Simulation summary

crystal, case, theory, remark, result
bare α-Al2O3(0001), "top Al atom (originally bonded to 3 O) carrying 3 Cl and 2 NH3 (the surface has 3 H on its O atoms), 1.37 nm² cell", r²SCAN+rVV10, a state may be metastable, Bader partial charge on the aluminum atom 2.51 e; net Bader charge of all ligands -2.54 e; outward movement of the Al atom 2.88 Å; no. of Al-surface bonds left 0.0
α-AlF3(01-12) with a single AlF3 ad-unit, "added Al atom (originally bonded to 5 F) carrying 2 py (py = pyridine), cell area 1.92 nm²", r²SCAN+rVV10, a state may be metastable; crowded by its periodic images, Bader partial charge on the aluminum atom 2.60 e; net Bader charge of all ligands 0.17 e; outward movement of the Al atom 0.76 Å; shortest Al–surface bond length 1.77 Å; no. of Al-surface bonds left 2